Relaxed structures from a DFT study of W on C's site at the Lomer edge dislocation in C (Fd-3m)

They can include metastable forms and reference structures, such as a clean host or a free molecule. Learned potentials proposed many of the starting structures, and made any amorphous part.

The defect in the dipole's cell (C559W, charge -1, net moment 1 μB), relaxed in r2SCAN:
560
Lattice="12.608 -12.6352 -1.2587 12.6073 12.6352 1.2585 0 0 10.0687" pbc="T T T"
C 19.323 -2.974 -0.07
C 12.62 -11.265 0.002
C 13.988 -10.374 0
C 11.482 -10.325 0.007
C 12.912 -7.66 0.001
C 15.449 -7.679 -0.004
C 7.974 -7.572 0.006
C 10.435 -7.633 0.004
C 11.685 -6.757 0.002
C 14.191 -6.763 -0.001
C 16.755 -6.772 -0.007
C 6.723 -6.737 0.006
C 9.221 -6.743 0.005
C 5.484 -4.232 0.003
C 7.961 -4.232 0.003
C 10.391 -4.132 0.003
C 12.853 -4.066 0.003
C 15.399 -4.02 -0.002
C 20.648 -3.954 -0.034
C 18.026 -3.939 -0.035
C 6.722 -3.434 0.002
C 4.315 -3.304 0.002
C 9.129 -3.305 0.002
C 11.544 -3.187 0.003
C 14.039 -3.137 0.002
C 16.616 -3.06 -0.01
C 22.04 -3.077 -0.011
C 5.924 -0.847 0.001
C 7.518 -0.848 0.001
C 1.001 -0.465 0.001
C 3.505 -0.541 0
C 9.935 -0.542 0.002
C 12.435 -0.461 0.005
C 14.945 -0.398 0.012
C 23.697 -0.411 0.004
C 21.158 -0.261 0.014
C 17.472 -0.245 0.026
C 16.754 -5.838 1.249
C 19.334 -5.834 1.243
C 18.033 -4.885 1.237
C 19.337 -2.068 1.201
C 20.925 -1.173 1.247
C 12.478 -12.155 1.259
C 14.072 -9.478 1.258
C 11.567 -9.437 1.262
C 12.872 -8.556 1.26
C 15.416 -8.593 1.256
C 10.4 -8.503 1.264
C 6.723 -5.902 1.263
C 9.221 -5.896 1.263
C 11.683 -5.874 1.261
C 14.189 -5.854 1.258
C 5.471 -5.067 1.262
C 7.974 -5.068 1.262
C 10.431 -5.003 1.262
C 12.901 -4.963 1.26
C 15.44 -4.933 1.255
C 6.722 -2.625 1.26
C 4.38 -2.437 1.26
C 9.062 -2.438 1.261
C 11.454 -2.294 1.262
C 13.957 -2.243 1.263
C 16.556 -2.168 1.26
C 22.101 -2.179 1.252
C 5.638 -1.674 1.26
C 7.805 -1.675 1.26
C 3.322 -1.43 1.259
C 10.12 -1.431 1.261
C 12.585 -1.352 1.262
C 15.108 -1.292 1.265
C 23.543 -1.302 1.258
C 17.718 -1.158 1.258
C 5.172 1.193 1.257
C 8.27 1.191 1.258
C 2.542 1.317 1.258
C 10.897 1.316 1.26
C 13.423 1.376 1.266
C 15.883 1.464 1.277
C 22.762 1.451 1.268
C 18.233 1.677 1.269
C 20.413 1.67 1.265
C 6.721 2.076 1.256
C 3.98 2.19 1.257
C 9.464 2.186 1.258
C 12.06 2.261 1.262
C 14.56 2.32 1.271
C 16.97 2.447 1.27
C 21.679 2.437 1.265
C 19.325 2.621 1.267
C 5.43 4.911 1.253
C 8.022 4.904 1.255
C 10.61 4.944 1.26
C 13.14 4.977 1.263
C 15.614 5.01 1.265
C 18.077 5.066 1.266
C 6.727 5.848 1.251
C 9.315 5.844 1.257
C 11.867 5.867 1.26
C 14.367 5.882 1.263
C 16.83 5.895 1.264
C 15.66 8.504 1.261
C 10.658 8.605 1.255
C 13.2 8.567 1.26
C 14.506 9.448 1.26
C 12.011 9.491 1.258
C 12.618 -11.268 2.517
C 13.987 -10.374 2.516
C 11.478 -10.331 2.519
C 12.912 -7.659 2.518
C 15.449 -7.679 2.513
C 7.974 -7.573 2.523
C 10.435 -7.633 2.521
C 11.685 -6.757 2.519
C 14.191 -6.762 2.516
C 16.754 -6.769 2.509
C 6.722 -6.738 2.522
C 9.221 -6.744 2.521
C 5.483 -4.231 2.52
C 7.961 -4.232 2.52
C 10.394 -4.132 2.52
C 12.859 -4.065 2.519
C 15.407 -4.021 2.517
C 18.019 -3.953 2.501
C 20.655 -3.966 2.496
C 6.722 -3.433 2.519
C 4.314 -3.304 2.519
C 9.131 -3.305 2.519
C 11.549 -3.187 2.519
C 14.052 -3.139 2.52
C 16.639 -3.072 2.517
C 22.028 -3.086 2.507
C 19.336 -2.979 2.492
C 5.923 -0.847 2.518
C 7.519 -0.848 2.518
C 0.994 -0.467 2.517
C 3.502 -0.542 2.517
C 9.939 -0.543 2.518
C 12.446 -0.465 2.52
C 14.973 -0.41 2.525
C 23.678 -0.419 2.517
C 17.579 -0.301 2.535
C 21.068 -0.313 2.518
C 5.003 0.314 2.516
C 8.439 0.313 2.517
C 2.401 0.431 2.516
C 11.04 0.43 2.519
C 13.567 0.486 2.522
C 16.071 0.568 2.53
C 22.574 0.553 2.522
C 18.516 0.845 2.529
C 20.127 0.837 2.525
C 6.722 3.002 2.514
C 4.046 3.096 2.514
C 9.399 3.091 2.515
C 11.979 3.155 2.519
C 14.476 3.207 2.524
C 16.911 3.309 2.526
C 21.741 3.3 2.524
C 19.327 3.426 2.528
C 5.411 3.978 2.512
C 8.036 3.973 2.513
C 10.641 4.033 2.516
C 13.178 4.081 2.52
C 15.647 4.139 2.523
C 18.087 4.229 2.525
C 20.569 4.226 2.525
C 16.832 6.742 2.521
C 9.308 6.785 2.507
C 11.868 6.776 2.515
C 14.37 6.764 2.519
C 15.621 7.634 2.52
C 8.027 7.743 2.495
C 10.618 7.692 2.511
C 13.152 7.671 2.517
C 14.595 10.341 2.518
C 12.092 10.387 2.516
C 13.462 11.281 2.517
C 12.482 -12.156 3.774
C 14.071 -9.479 3.773
C 11.568 -9.436 3.775
C 12.872 -8.556 3.774
C 15.415 -8.595 3.771
C 10.4 -8.504 3.779
C 6.723 -5.902 3.779
C 9.221 -5.896 3.779
C 11.684 -5.874 3.777
C 14.189 -5.854 3.775
C 16.754 -5.841 3.768
C 19.339 -5.843 3.763
C 5.471 -5.067 3.778
C 7.974 -5.068 3.779
C 10.431 -5.003 3.778
C 12.903 -4.962 3.777
C 15.443 -4.932 3.775
C 18.039 -4.887 3.765
C 6.722 -2.625 3.777
C 4.38 -2.437 3.776
C 9.063 -2.438 3.777
C 11.456 -2.294 3.777
C 13.962 -2.243 3.779
C 16.568 -2.171 3.785
C 22.102 -2.189 3.769
C 19.352 -2.072 3.768
C 5.638 -1.674 3.776
C 7.805 -1.675 3.777
C 3.322 -1.431 3.775
C 10.121 -1.431 3.777
C 12.588 -1.352 3.778
C 15.115 -1.292 3.782
C 23.539 -1.306 3.773
C 17.74 -1.17 3.808
C 20.903 -1.197 3.775
C 5.172 1.193 3.773
C 8.27 1.191 3.774
C 2.542 1.316 3.774
C 10.898 1.315 3.776
C 13.425 1.374 3.778
C 22.749 1.435 3.78
C 15.889 1.456 3.783
C 18.232 1.67 3.791
C 20.411 1.657 3.789
C 6.721 2.076 3.772
C 3.979 2.19 3.773
C 9.464 2.186 3.773
C 12.062 2.26 3.776
C 14.562 2.316 3.778
C 16.971 2.443 3.785
C 21.674 2.429 3.784
C 19.325 2.613 3.789
C 5.429 4.914 3.768
C 8.02 4.909 3.767
C 10.608 4.947 3.77
C 13.139 4.977 3.775
C 15.614 5.009 3.78
C 18.077 5.065 3.782
C 6.725 5.857 3.764
C 9.308 5.852 3.764
C 11.866 5.868 3.772
C 14.366 5.881 3.777
C 16.83 5.895 3.78
C 15.659 8.504 3.777
C 10.653 8.603 3.769
C 13.196 8.568 3.775
C 14.503 9.448 3.776
C 12.002 9.49 3.773
C 12.623 -11.266 5.032
C 13.989 -10.374 5.032
C 11.484 -10.325 5.029
C 12.911 -7.661 5.034
C 15.447 -7.684 5.027
C 7.974 -7.572 5.039
C 10.435 -7.633 5.037
C 11.685 -6.757 5.035
C 14.19 -6.764 5.032
C 16.75 -6.781 5.023
C 6.722 -6.737 5.038
C 9.221 -6.743 5.037
C 5.484 -4.232 5.036
C 7.961 -4.232 5.037
C 10.392 -4.132 5.036
C 12.856 -4.065 5.035
C 15.406 -4.017 5.038
C 18.025 -3.961 5.033
C 20.688 -4.009 5.002
C 6.722 -3.433 5.036
C 4.315 -3.304 5.035
C 9.129 -3.305 5.036
C 11.546 -3.187 5.036
C 14.045 -3.136 5.038
C 16.634 -3.057 5.048
C 22.059 -3.103 5.022
C 19.385 -3.014 5.005
C 5.924 -0.847 5.034
C 7.519 -0.848 5.035
C 0.998 -0.468 5.033
C 3.504 -0.542 5.033
C 9.936 -0.542 5.035
C 12.439 -0.462 5.036
C 14.958 -0.403 5.038
C 23.687 -0.423 5.033
C 21.077 -0.334 5.043
C 5.003 0.314 5.033
C 8.438 0.313 5.033
C 2.402 0.43 5.033
C 11.037 0.431 5.034
C 13.56 0.488 5.036
C 22.58 0.548 5.036
C 16.053 0.582 5.035
C 6.722 3.001 5.028
C 4.045 3.094 5.029
C 9.399 3.09 5.029
C 11.978 3.156 5.032
C 14.473 3.21 5.034
C 16.908 3.312 5.04
C 21.741 3.299 5.04
C 19.326 3.425 5.044
C 5.411 3.975 5.027
C 8.036 3.97 5.026
C 10.641 4.032 5.028
C 13.177 4.082 5.032
C 15.645 4.141 5.038
C 18.086 4.23 5.041
C 20.568 4.225 5.041
C 16.831 6.742 5.037
C 9.315 6.772 5.017
C 11.871 6.773 5.029
C 14.37 6.763 5.034
C 15.622 7.634 5.035
C 8.043 7.719 5.011
C 10.624 7.686 5.024
C 13.154 7.67 5.032
C 14.595 10.341 5.034
C 12.091 10.384 5.032
C 13.46 11.279 5.033
C 17.534 -0.284 5.082
C 18.501 0.841 5.058
C 20.122 0.818 5.056
C 12.491 -12.155 6.292
C 14.072 -9.479 6.291
C 11.568 -9.436 6.293
C 12.872 -8.557 6.292
C 15.416 -8.596 6.289
C 10.401 -8.502 6.295
C 6.723 -5.902 6.296
C 9.221 -5.896 6.296
C 11.683 -5.874 6.294
C 14.188 -5.855 6.291
C 16.75 -5.86 6.275
C 19.347 -5.876 6.272
C 5.472 -5.067 6.296
C 7.974 -5.068 6.295
C 10.43 -5.003 6.295
C 12.9 -4.963 6.293
C 15.44 -4.936 6.289
C 18.027 -4.936 6.264
C 6.721 -2.625 6.294
C 4.383 -2.438 6.294
C 9.06 -2.438 6.294
C 11.445 -2.292 6.294
C 19.646 -2.31 6.3
C 13.929 -2.236 6.296
C 22.187 -2.201 6.291
C 16.492 -2.132 6.314
C 5.638 -1.675 6.293
C 7.804 -1.675 6.294
C 3.326 -1.431 6.293
C 10.115 -1.431 6.294
C 12.571 -1.351 6.295
C 15.067 -1.289 6.299
C 23.577 -1.313 6.291
C 21.037 -1.242 6.301
C 5.173 1.192 6.29
C 8.268 1.191 6.291
C 2.544 1.316 6.291
C 10.894 1.317 6.292
C 13.415 1.38 6.294
C 15.859 1.484 6.295
C 22.768 1.45 6.288
C 18.222 1.681 6.308
C 20.408 1.658 6.303
C 6.721 2.075 6.289
C 3.98 2.189 6.289
C 9.463 2.186 6.29
C 12.057 2.262 6.292
C 14.55 2.328 6.29
C 21.678 2.432 6.298
C 16.96 2.453 6.301
C 19.323 2.616 6.306
C 5.429 4.905 6.283
C 8.024 4.897 6.281
C 10.613 4.94 6.283
C 13.141 4.975 6.292
C 15.613 5.01 6.296
C 18.076 5.066 6.298
C 6.73 5.839 6.279
C 9.32 5.835 6.276
C 11.869 5.865 6.288
C 14.367 5.881 6.294
C 16.829 5.896 6.296
C 15.661 8.504 6.293
C 10.669 8.593 6.283
C 13.203 8.565 6.29
C 14.507 9.447 6.292
C 12.014 9.487 6.289
C 17.509 -1.045 6.385
C 19.488 -3.326 7.389
C 15.449 -7.682 7.547
C 14.191 -6.764 7.55
C 16.754 -6.779 7.543
C 20.728 -4.108 7.54
C 15.399 -4.022 7.55
C 18.062 -4.035 7.501
C 16.604 -3.052 7.546
C 23.716 -0.413 7.548
C 22.623 0.577 7.534
C 6.723 2.999 7.547
C 4.046 3.093 7.548
C 9.399 3.089 7.548
C 5.411 3.973 7.545
C 8.038 3.967 7.545
C 10.64 4.032 7.548
C 9.331 6.746 7.527
C 11.876 6.77 7.548
C 8.081 7.66 7.521
C 10.633 7.68 7.543
C 12.118 10.383 7.549
C 12.623 -11.265 7.552
C 13.989 -10.374 7.551
C 11.483 -10.326 7.554
C 12.912 -7.661 7.552
C 7.975 -7.571 7.556
C 10.436 -7.632 7.554
C 11.685 -6.757 7.553
C 6.722 -6.737 7.556
C 9.222 -6.743 7.555
C 5.484 -4.232 7.554
C 7.96 -4.233 7.554
C 10.39 -4.133 7.554
C 12.85 -4.066 7.553
C 6.722 -3.434 7.553
C 4.317 -3.304 7.553
C 9.127 -3.305 7.553
C 11.541 -3.187 7.553
C 14.031 -3.135 7.553
C 22.083 -3.106 7.553
C 5.924 -0.848 7.552
C 7.517 -0.848 7.552
C 1.007 -0.466 7.551
C 3.507 -0.541 7.551
C 9.931 -0.541 7.552
C 12.423 -0.458 7.554
C 14.912 -0.383 7.559
C 21.224 -0.258 7.558
C 17.312 -0.163 7.578
C 5.004 0.314 7.55
C 8.437 0.313 7.551
C 2.405 0.43 7.55
C 11.031 0.431 7.552
C 13.543 0.491 7.556
C 15.98 0.642 7.567
C 20.17 0.831 7.563
C 18.423 0.87 7.578
C 11.977 3.156 7.551
C 14.471 3.213 7.556
C 16.904 3.317 7.56
C 21.742 3.302 7.555
C 19.326 3.431 7.559
C 13.176 4.083 7.553
C 15.642 4.144 7.557
C 18.085 4.233 7.558
C 20.569 4.228 7.556
C 16.832 6.742 7.554
C 14.372 6.762 7.552
C 15.623 7.634 7.553
C 13.158 7.669 7.55
C 14.603 10.341 7.551
C 13.472 11.278 7.55
W 19.254 -1.542 8.104
C 12.484 -12.154 8.812
C 14.072 -9.478 8.809
C 11.568 -9.436 8.813
C 12.872 -8.556 8.811
C 15.416 -8.594 8.807
C 10.401 -8.502 8.813
C 6.723 -5.902 8.815
C 9.221 -5.896 8.814
C 11.683 -5.874 8.812
C 14.189 -5.855 8.809
C 19.346 -5.861 8.803
C 16.758 -5.845 8.8
C 5.472 -5.067 8.814
C 7.974 -5.068 8.813
C 10.43 -5.003 8.813
C 12.9 -4.962 8.811
C 15.441 -4.934 8.807
C 18.047 -4.906 8.79
C 6.721 -2.625 8.812
C 4.383 -2.438 8.811
C 9.059 -2.438 8.812
C 11.442 -2.292 8.813
C 13.918 -2.237 8.814
C 22.178 -2.164 8.812
C 16.449 -2.137 8.815
C 5.638 -1.675 8.811
C 7.803 -1.675 8.811
C 3.326 -1.431 8.811
C 10.113 -1.431 8.812
C 12.566 -1.351 8.813
C 15.05 -1.29 8.816
C 23.583 -1.307 8.81
C 21.135 -1.075 8.83
C 17.438 -1.032 8.825
C 5.173 1.192 8.809
C 8.268 1.191 8.809
C 2.544 1.316 8.809
C 10.893 1.317 8.812
C 13.414 1.381 8.817
C 15.854 1.49 8.832
C 22.766 1.452 8.814
C 18.221 1.691 8.827
C 20.411 1.668 8.818
C 6.722 2.075 8.807
C 3.98 2.189 8.808
C 9.463 2.186 8.809
C 12.056 2.263 8.813
C 14.548 2.331 8.826
C 21.68 2.437 8.813
C 16.956 2.459 8.825
C 19.323 2.623 8.817
C 5.431 4.904 8.803
C 8.024 4.897 8.804
C 10.611 4.942 8.808
C 13.14 4.976 8.813
C 15.613 5.01 8.816
C 18.076 5.067 8.816
C 6.731 5.836 8.8
C 9.317 5.837 8.804
C 11.868 5.866 8.81
C 14.367 5.882 8.813
C 16.829 5.896 8.815
C 15.663 8.503 8.812
C 10.681 8.593 8.81
C 13.208 8.565 8.81
C 14.511 9.447 8.811
C 12.025 9.487 8.81
C 5.003 0.314 10.068
C 8.438 0.313 10.069
C 2.403 0.431 10.069
C 11.036 0.431 10.071
C 13.556 0.489 10.076
C 16.039 0.595 10.101
C 22.596 0.574 10.09
C 20.144 0.842 10.074
C 18.491 0.85 10.076
C 6.722 3 10.066
C 4.046 3.095 10.066
C 9.399 3.09 10.068
C 11.977 3.157 10.072
C 14.471 3.213 10.08
C 16.906 3.316 10.08
C 21.743 3.303 10.074
C 19.327 3.431 10.077
C 5.411 3.975 10.064
C 8.037 3.969 10.065
C 10.64 4.033 10.069
C 13.175 4.084 10.075
C 15.643 4.144 10.077
C 18.086 4.233 10.076
C 20.569 4.228 10.074
C 16.832 6.742 10.073
C 9.323 6.758 10.074
C 11.874 6.772 10.07
C 14.372 6.763 10.072
C 15.623 7.634 10.071
C 8.064 7.683 10.067
C 10.63 7.683 10.069
C 13.157 7.67 10.07
C 14.604 10.342 10.069
C 12.121 10.389 10.069
C 13.475 11.28 10.069
